Calculated properties

BaPbSn2O6 (space group No. 123) by PBEsol => B_0 156 GPa